Compound; Space group; System; Functional; Remark; Result
MnRhP; P-62m; neutral vacancy on the P sublattice (V(P)), site 1a at 0 0 0, P-rich; r2SCAN; -; "E_f (unrelaxed) 2.32 eV; change in total magnetic moment 1 Bohr magnetons"
BaCuSi; P213; (100) face, Si termination above Ba; r2SCAN; -; E_surf 0.8 J/m2
B-Ta2O5; -; S incorporated on the O sublattice (S(O)), site 8f at 0.11 0.45 0.97; HSE06; further charges may be stable; "(0/4+) CTL above the VBM 2.60 eV; (0/4+) CTL below the CBM 2.11 eV"
In6MoO12; R-3; neutral vacancy on the In sublattice (V(In)), In-rich; r2SCAN; -; formation energy E_f 7.4 eV
MgAl2Se2S2; R-3m; -; r2SCAN+rVV10; -; "monolayer thickness excluding van der Waals radii 9.18 angstrom; strain ε of the layer when freed from the bulk 0.0 %; centre-to-centre layer separation in the crystal 12.55 angstrom; shortest interlayer contact 4.03 angstrom"
ordered AgIn0.5Ga0.5TeSe; C2; (110) face, Se termination above In, from the bulk band edges; r2SCAN+rVV10; -; ionization potential 5.5 eV
Na2LuMoO4(PO4); Ibca; Lu on the Na site (Lu(Na)), in the growth that favours it most; r2SCAN with HSE06 band edges; further charges may be stable; defect formation enthalpy with the Fermi energy at midgap -1.02 eV
SrAu3Ga4; P4/mmm; (102) face, Ga termination above AuGa; r2SCAN; -; shift of the outer Ga atoms toward the vacuum, relative to the slab midplane -0.02 angstrom
Sc2O3; -; Cu(i) migration, bixbyite, charge state +2, unpaired electrons: 1; HSE06; this method missed its lab check; migration energy for three-dimensional diffusion 0.79 eV
HfO2; Pca21; Sr on Hf's site next to interstitial H; HSE06; "the host may rearrange around Sr_Hf–H_i(+2); the host may rearrange around Sr_Hf–H_i(+1)"; "(+/2+) CTL above the VBM 0.57 eV; (+/2+) CTL below the CBM 5.51 eV"
alpha-Al2O3; R-3c; F on O's site next to F on O's site; HSE06; -; "E_bind (positive means attraction) for EF at the VBM -0.40 eV; E_bind (positive means attraction) for EF at midgap -0.40 eV; E_bind (positive means attraction) for EF at the CBM 1.00 eV; E_bind (positive means attraction) for neutral defects 2.49 eV"
Ni2O(PO4); I41/amd; (103) face, O termination above P; r2SCAN; -; WF 7.5 eV
CCTO (CaCu3Ti4O12); -; -; r2SCAN; -; ΔEf -2.6 eV/atom
C8H13CdCl2N5O4; P-1; O vacancy, site 2i at 0.45 0.95 0.71, in equilibrium with the phases into which the crystal would decompose; r2SCAN+rVV10 with HSE06 band edges; Its formation energy is below zero at every Fermi level, so either the crystal takes up this defect in bulk, or a competing phase that would limit it isn't listed; defect formation enthalpy with the Fermi energy at midgap -0.32 eV
Al4V2O9; P-3c1; (0001) face, Al termination above 3 O and Al, from the bulk band edges; HSE06; -; conduction band minimum below the vacuum level 3.0 eV
CaNi4B; P6/mmm; (10-11) surface, ending in Ca over Ni; r2SCAN; -; WF 3.0 eV